| Crystal | Case | Theory | Remark | Result |
|---|---|---|---|---|
| p(2×2) buckled-dimer reconstruction of clean Si(100) | band of the antisymmetric C-H stretch of CH3 bonded to N (the higher in wavenumber of 2 such; 2 modes per cell) at the reacting site after the step SiMe3(NMe2) → SiMe3* + NMe2*, computational cell 1.2 nm² in area | r2SCAN+rVV10 | not checked against measurements; this method's intensities are noisy on Si and Ge, and weak ones by twofold or more; the product may have lower forms | infrared intensity (per cell, field normal to the surface) 13 km/mol |
| hydroxylated α-cristobalite SiO2(101) (single silanols, 4.9 OH/nm²) | band of the antisymmetric C-H stretch of CH3 bonded to N (the 3rd highest in wavenumber of 3 such; 2 modes per cell) at the reacting site after the step O-H* + Mo(NtBu)2(NMe2)2 → O-Mo(NtBu)2(NMe2)* + HNMe2, computational cell 1.6 nm² in area | rev-vdW-DF2 | not checked against measurements; the product may have lower forms | infrared intensity (per cell, field normal to the surface) 71 km/mol |
| germanium (100)-(2×1) surface with one OH group and one hydrogen atom per dimer and the groups lined up on one side of the row | band of the wag of CH2 bonded to C and N (mixed with the umbrella of CH3 bonded to C; 3 modes per cell) at the reacting site after the step O-H* + Hf(NEtMe)4 → O-Hf(NEtMe)3* + HNEtMe, computational cell 1.3 nm² in area | PBEsol | not checked against measurements; the product may have lower forms; rough, from few k-points | infrared intensity (per cell, summed over both in-plane directions) 5.5 km/mol |
| β-Si3N4(0001) with 6.0 NH2 and 6.0 NH per nm² | band of the Si-N stretch of NH2 bonded to Si (mixed with the motion of the slab's own bonds; 3 modes per cell) at the reacting site before the step N-H* + Hf(OMe)4 → N-Hf(OMe)3* + MeOH, 1.5 nm² cell | r2SCAN+rVV10 | not checked against measurements | infrared intensity (per cell, field normal to the surface) 65 km/mol |